Computed values

| crystal | space group | theory | Sr–N nearest-neighbor distance [Å] | Sr–F nearest-neighbor distance [Å] | Sr–Sn nearest-neighbor distance [Å] |
|---|---|---|---|---|---|
| cubic Sr6Sn2NF | Fm-3m | r²SCAN+rVV10 | 2.51 | 2.68 | 3.67 |